Within ωB97M-V//r2SCAN+rVV10, the reaction O-H* + MoO2Cl2 → O-MoO2Cl* + HCl at a full inhibitor layer of (3-aminopropyl)triethoxysilane (bound by APTES + H* → SiC7H18NO2* + C2H6O; 1.4 per nm²) on amorphous SiO2 with 4.1 OH per 100 Å² of surface (supercell area of 1.45 nm²) (remark: not checked against measurements; an unconfirmed saddle; one patch of a glass that a learned potential made; the slab has a lower form) is found to have a transition-state energy (relative to the separated reactants) of 0.02 eV and an activation barrier (from the adsorbed state) of 1.04 eV.
The reaction N-H* + SiH(NMe2)3 → N-Si(NMe2)3* + H2 (SiH(NMe2)3 = tris(dimethylamino)silane) on a-Si3N4 with 4.3 NH2/nm² and 4.3 NH/nm² (supercell area of 1.16 nm²) was studied in ωB97M-V//r2SCAN+rVV10 (remark: r2SCAN+rVV10 missed its lab check on barriers; its edge-sharing tetrahedra may be unusually reactive; one patch of a glass that a learned potential made; the slab has a lower form), where its transition-state energy (relative to the separated reactants) equals 1.08 eV.
Within rev-vdW-DF2//r2SCAN+rVV10, the reaction [C4H10O3P]H* + Hf(NEtMe)4 → [C4H10O3P]Hf(NEtMe)3* + HNEtMe (Hf(NEtMe)4 = tetrakis(ethylmethylamido)hafnium) at a full inhibitor layer of butylphosphonic acid (bound by BuPO3H2 → PC4H10O3* + ½ H2; 5.4 per nm²), less one molecule per cell, on W (110), bare (supercell area of 1.48 nm²) (remark: not checked against measurements; a higher saddle may lie on the way; an unconfirmed saddle; the reference layer relaxed to a lower form) is found to have a transition-state energy (relative to the separated reactants) of 0.54 eV and an activation barrier (from the adsorbed state) of 1.15 eV.